DFT-HSE06 run on In2CoSc3 (P4/mmm, No. 123) finished: volume = 20.5 Å³ per atom